DFT results

ZnTe (space group F-43m), γ-line for a rigid shift of 1/2[1-10] on the (111) plane, shuffle set, p = 2×10²⁰ cm⁻³
functional: r2SCAN meta-GGA
remark: not checked against measurements
unstable stacking fault energy γ_usf with in-plane relaxation also allowed: 681 mJ/m²
u_max/u_slip on the γ-line, relaxed both normal to the plane and sideways: 0.5

NH2/NH-terminated amorphous Si3N4 (4.3 NH2/nm², 4.3 NH/nm²), reaction [C11H19O2]* + HfCl4 → Cl* + [C11H19O2]HfCl3 at a full inhibitor layer of 2,2,6,6-tetramethyl-3,5-heptanedione (enol) (bound by Hthd + NH2* → C11H19O2* + NH3; 1.7 per nm²), surface cell area 1.16 nm², p = 10 Pa
functional: transition-state theory on r²SCAN+rVV10
remark: not checked against measurements; from a constrained structure, not a true saddle; its edge-sharing tetrahedra may be unusually reactive; one patch of a glass that a learned potential made; the final products' energy is unknown; the slab has a lower form; with estimated vibrations
log10 of the net rate per site in s⁻¹ at 150 °C, ignoring competing reactions: -33.9
log10 of the net rate per site in s⁻¹ at 250 °C, ignoring competing reactions: -27.8
log10 of the net rate per site in s⁻¹ at 350 °C, ignoring competing reactions: -23.6

methylated amorphous SiO2 as a model for SiOCH, with 2.8 Si–CH3 nm⁻² and 1.4 OH nm⁻², reaction Ru(tmm)(CO)3 → Ru(tmm)(CO)2* + CO (Ru(tmm)(CO)3 = tricarbonyl(trimethylenemethane)ruthenium) at a full inhibitor layer of pivalic acid (bound by tBuCOOH + OH* → C5H9O2* + H2O; 0.7 per nm²), surface cell area 1.45 nm², p = 10 Pa
functional: transition-state theory on ωB97M-V//r²SCAN+rVV10
remark: not checked against measurements; a spectator ligand has slipped on or left its metal; from a constrained structure, not a true saddle; one patch of a glass that a learned potential made; the constraint may raise the top; the slab may have a lower form; the true top may be higher; with estimated vibrations
log10 of the surface reaction rate constant relative to the adsorbed state, k in s⁻¹, T = 250 °C: -6.7

amorphous In-Zn oxide (In:Zn = 1:5), Zn atom (bonded to 4 O; 3.98 Å from the defect) at an O vacancy holding one H (charge -1; as H on metal; the missing O was bonded to 4 Zn; nearest metals Zn at 1.8 Å, Zn at 1.9 Å, Zn at 2.2 Å, Zn at 2.8 Å and Zn at 3.4 Å)
functional: HSE06 on r²SCAN geometries
remark: such values missed their lab check; a learned potential made the glass; it may ionize in a larger cell; metals trap two of the electrons, and in HSE06 such forms are almost never as stable as charge +1
C_Q(⁶⁷Zn): -27.7 MHz